Simulation summary

At the DFT-PBEsol level, InPS3Se (space group P1) (+1.5% uniaxial strain along [001]) shows a static relative permittivity of 10.1.
According to DFT-HSE06, cubic MgNbCu4 (space group F-43m, cubic) has a calculated bandgap of 0.00 eV.